| compound | symmetry | system | method | surface energy [J/m²] |
|---|---|---|---|---|
| Ga2PAs | R-3m | (11-20) surface, 9.8 Å film | PBEsol | 0.79 |
| BeP2(100) surface | P21/c, #14 | 7.9 Å film | PET-OMAD-S+D3(BJ) (machine-learned potential) | 1.18 |